r2SCAN gives Al4As3Ga2N3 (space group P3m1) a reflectance at 589 nm of 23.69 %, a refractive index at 589 nm of 2.893, an extinction coefficient at 589 nm of 0.093, a refractive index at 193 nm of 1.984 and an extinction coefficient at 193 nm of 2.430.
PBEsol gives ordered In0.5Ga0.5Al4As2Bi3 (space group Pm) a reflectance at 589 nm of 42.72 %, a refractive index at 589 nm of 4.239, an extinction coefficient at 589 nm of 1.468, a refractive index at 193 nm of 0.823 and an extinction coefficient at 193 nm of 2.181.
r2SCAN gives Pd5SeY (space group P4/mmm) (fixed YPd5Te cell) a reflectance at 589 nm of 49.35 %, a refractive index at 589 nm of 2.928, an extinction coefficient at 589 nm of 2.774, a refractive index at 193 nm of 1.276 and an extinction coefficient at 193 nm of 1.616.
PBEsol gives Ag5Al6 (space group Immm) a reflectance at 589 nm of 75.53 %, a refractive index at 589 nm of 1.970, an extinction coefficient at 589 nm of 4.836, a refractive index at 193 nm of 0.883 and an extinction coefficient at 193 nm of 1.462.
r2SCAN predicts that iridium diboride (IrB2) (space group Pmmn) (at p = 20 GPa) has a reflectance at 589 nm of 56.92 %, a refractive index at 589 nm of 2.534, an extinction coefficient at 589 nm of 3.322, a refractive index at 193 nm of 2.226 and an extinction coefficient at 193 nm of 1.758.
HSE06 gives ordered GeS0.4Se0.2Te0.4 (space group I4mm) a reflectance at 589 nm of 62.44 %, a refractive index at 589 nm of 4.487, an extinction coefficient at 589 nm of 4.205, a refractive index at 193 nm of 1.163 and an extinction coefficient at 193 nm of 2.179.
BEEF-vdW gives NbPt (space group P2/m) a reflectance at 589 nm of 60.72 %, a refractive index at 589 nm of 3.398, an extinction coefficient at 589 nm of 3.906, a refractive index at 193 nm of 1.470 and an extinction coefficient at 193 nm of 2.448.
SCAN predicts that Mg2AgO6Br (space group R3) has a reflectance at 589 nm of 28.85 %, a refractive index at 589 nm of 2.566, an extinction coefficient at 589 nm of 1.307, a refractive index at 193 nm of 1.201 and an extinction coefficient at 193 nm of 1.693.
G0W0+BSE gives Pb2HfSnO6 (space group P4/mmm) a reflectance at 589 nm of 20.23 % and a refractive index at 589 nm of 2.635.
SCAN+rVV10 predicts that Pd3Sb4 (space group C2/m) (at p = 7.5 GPa) has a reflectance at 589 nm of 63.27 %, a refractive index at 589 nm of 2.661, an extinction coefficient at 589 nm of 3.946, a refractive index at 193 nm of 1.389 and an extinction coefficient at 193 nm of 2.244.
PBEsol gives AgCuInNi (space group Pmm2) a reflectance at 589 nm of 62.26 %, an extinction coefficient at 589 nm of 3.655, a refractive index at 193 nm of 1.200 and an extinction coefficient at 193 nm of 1.854.
r2SCAN+rVV10 gives Ge4Ir3La2Rh (space group P-4m2) (at p = 20 GPa) a reflectance at 589 nm of 49.80 %, an extinction coefficient at 589 nm of 2.811, a refractive index at 193 nm of 1.970 and an extinction coefficient at 193 nm of 1.758.
HSE06+BSE gives beta-CCuNS (space group P63mc) a reflectance at 589 nm of 17.10 % and a refractive index at 589 nm of 2.410.
SOGGA gives WC-type ruthenium monoboride (at p = 6 GPa) a reflectance at 589 nm of 44.55 %, a refractive index at 589 nm of 3.687, an extinction coefficient at 589 nm of 2.151, a refractive index at 193 nm of 2.387 and an extinction coefficient at 193 nm of 1.975.
r2SCAN gives Hf4O11Sr4 (space group Amm2) (fixed Sr4Ti4O11 cell) a reflectance at 589 nm of 12.66 %, a refractive index at 589 nm of 2.063, an extinction coefficient at 589 nm of 0.255, a refractive index at 193 nm of 2.528 and an extinction coefficient at 193 nm of 0.635.
HSE06 predicts that CuKSe (space group P63/mmc) has a reflectance at 589 nm of 19.25 %, a refractive index at 589 nm of 2.518, an extinction coefficient at 589 nm of 0.312, a refractive index at 193 nm of 1.997 and an extinction coefficient at 193 nm of 0.921.